* triclinic C14H14N4O6 in P-1: HSE06+D3 distance from nitrogen to the furthest atom in its first coordination sphere 1.116 angstrom